r2SCAN+rVV10 run on NaPbInTe3 (No. 11) finished: 5s orbital population per Te atom (occupied states) = 1.8, centre of gravity of the occupied Te 5s states with respect to the top of the valence band = -10.66 eV, 5p orbital population per Te atom (occupied states) = 4.5, centre of gravity of the occupied Te 5p states with respect to the top of the valence band = -2.04 eV